| formula | symmetry | case | functional | remark | result |
|---|---|---|---|---|---|
| Hf(AsO4)F | C2/m | at 600 K | r2SCAN meta-GGA | - | lattice thermal conductivity (kL) 2.6 W/m·K; isotope-pure lattice thermal conductivity (LTC) 2.6 W/m·K; κph with boundary scattering for 100 nm grains 2.2 W/m·K; lattice heat diffusivity 0.88 mm²/s; constant-volume heat capacity 2.93 MJ/(m³ K); heat-capacity-weighted anharmonic linewidth (% of frequency) 6.1 |
| BaTiO3 | P21/m | mobile electrons | HSE06 with spin–orbit coupling | - | max. power factor/τ (T = 300 K) 4.9 ×10¹⁰ W/(m K² s); max. power factor/τ (T = 600 K) 14 ×10¹⁰ W/(m K² s); max. power factor/τ (T = 900 K) 22 ×10¹⁰ W/(m K² s) |
| SrNi2P2 | I4/mmm | - | r2SCAN meta-GGA | - | resistivity temperature coefficient α at 300 K 0.37 % per K; electrical resistivity at 77 K 4.8 uOhm cm; electrical resistivity ρ at 300 K of a 8 nm wire oriented along the most favourable of the three axes 32 uOhm cm; current-weighted MFP at 300 K 3.9 nm; Drude lifetime τD at T = 300 K 6.7 fs; electronic thermal conductivity from the Wiedemann–Franz law at 300 K 24 W/m·K |
| Cs2Pd3Se4 | Fmmm | - | r²SCAN+rVV10 | - | average frequency weighted by the Cs partial VDOS 57 cm⁻¹; average frequency weighted by the Pd partial VDOS 145 cm⁻¹; average frequency weighted by the Se partial VDOS 151 cm⁻¹ |
| Al2GeS | I-42d | - | r2SCAN meta-GGA | signs depend on the cell's orientation | piezoelectric charge constant (d14) 4.4 pC/N; piezoelectric charge constant (d36) 2.5 pC/N |
| LaMoN3 | R3c | at 600 K | r2SCAN meta-GGA | - | κph ∥ a 3.1 W/m·K; b-axis lattice thermal conductivity 3.1 W/m·K; κph ∥ c 2.7 W/m·K |
| HfTi2Ni3PdAs4 | Pm | - | HSE06 with spin–orbit coupling | - | intrinsic Seebeck coefficient at 300 K with DOS scattering 4 uV/K; intrinsic Seebeck coefficient at 600 K with DOS scattering 9 uV/K; intrinsic Seebeck coefficient at 900 K with DOS scattering 15 uV/K |
| BaZrSi3O9 | P-6c2 | electrons | r²SCAN with spin–orbit coupling | - | thermopower at 600 K for a doping level of 1e+18 cm⁻³ -740 uV/K; thermopower at 600 K for a doping level of 1e+19 cm⁻³ -542 uV/K; thermopower at 600 K for a doping level of 1e+20 cm⁻³ -343 uV/K; thermopower at 600 K for a doping level of 1e+21 cm⁻³ -144 uV/K |
| K2CuVSe4 | Fddd | holes | r²SCAN with spin–orbit coupling | The undoped crystal's own electrons and holes change the coefficient by 10 μV/K or more up to 10¹⁸ per cm³ at 900 K, and the second set's often at heavier doping and lower temperature too. Those values hang on the gap, and on giving electrons and holes the same relaxation time. r2SCAN usually makes a gap too narrow. HSE06 gives these bands a gap of 1.89 eV | max. power factor/τ (T = 300 K) 11 ×10¹⁰ W/(m K² s); max. power factor/τ (T = 600 K) 26 ×10¹⁰ W/(m K² s); max. power factor/τ (T = 900 K) 36 ×10¹⁰ W/(m K² s) |
| InAl2N3 | Cc | - | r2SCAN meta-GGA | - | 44 component of the elastic stiffness tensor in Voigt notation 90.4 GPa; 55 component of the elastic stiffness tensor in Voigt notation 84.2 GPa; 66 component of the elastic stiffness tensor in Voigt notation 118 GPa; 15 component of the elastic stiffness tensor in Voigt notation 45.9 GPa; 25 component of the elastic stiffness tensor in Voigt notation -40.9 GPa; 35 component of the elastic stiffness tensor in Voigt notation 0.3 GPa |
| La6Al2SiS14 | P3 | holes | HSE06 with spin–orbit coupling | - | thermopower at 900 K for a doping level of 1e+18 cm⁻³ 672 uV/K; thermopower at 900 K for a doping level of 1e+19 cm⁻³ 474 uV/K; thermopower at 900 K for a doping level of 1e+20 cm⁻³ 280 uV/K; thermopower at 900 K for a doping level of 1e+21 cm⁻³ 111 uV/K |
| BaCuTe2O7 | Ama2 | at 600 K | r2SCAN meta-GGA | - | median group velocity of heat-carrying phonons along the direction of highest thermal conductivity 2.2 km/s; median lifetime of phonons carrying heat along the best-conducting direction 3.9 ps |
| YPd2Ge2 | I4/mmm | - | r2SCAN meta-GGA | - | average frequency weighted by the Y partial VDOS 111 cm⁻¹; average frequency weighted by the Pd partial VDOS 118 cm⁻¹; average frequency weighted by the Ge partial VDOS 175 cm⁻¹ |
| wolframite-type InVO4 | P2/c | - | r2SCAN meta-GGA | - | optical dielectric constant 6.14; ionic permittivity 23.6; refr. index 2.48; birefringence 0.195; below-bandgap Fresnel reflectance 0.181; clamped-ion polarisability 9.93 Å³ per formula unit |
| ordered Hg0.125Cd0.875Te | F-43m | Cd 3d5/2 core level | HSE06 hybrid DFT | - | BE relative to the VBM 402.16 eV |
| Mg2Sn2AsP3 | C2 | mobile electrons | HSE06 with spin–orbit coupling | - | thermopower at 900 K for a doping level of 1e+18 cm⁻³ -501 uV/K; thermopower at 900 K for a doping level of 1e+19 cm⁻³ -322 uV/K; thermopower at 900 K for a doping level of 1e+20 cm⁻³ -221 uV/K; thermopower at 900 K for a doping level of 1e+21 cm⁻³ -140 uV/K |